DFT results

We ran r²SCAN on Zr2FeGe2 in P4/mbm and found that its Drude plasma energy ħΩ_p is 2.53 eV, its v_F,rms is 3.72 ×10⁵ m/s, its ρ·λ is 31.4 ×10⁻¹⁶ Ω m², its smallest principal plasma frequency is 2.14 eV, its ħω_p (max) is 2.70 eV and its figure of merit ρλ along the optimal transport axis is 27.8 ×10⁻¹⁶ Ω m². When YMg7 in P-6m2 is calculated with r²SCAN, the real part ε_1 of the complex permittivity for 633 nm light is -21 and the imaginary dielectric function ε_2(633 nm) is 13. We ran r²SCAN on TaAu8 in I4/mmm and found that its ε_2 at 0.5 eV excluding the intraband (Drude) term is 107, its ε_2 at 0.75 eV excluding the intraband (Drude) term is 65, its ε_2 at 1 eV excluding the intraband (Drude) term is 38, its ε_2 at 1.25 eV excluding the intraband (Drude) term is 29, its ε_2 at 1.5 eV excluding the intraband (Drude) term is 24 and its ε_2 at 2 eV excluding the intraband (Drude) term is 13. When HfZrTiIn in P4/nmm is calculated with r²SCAN, the net spin moment is 0.00 μB per atom.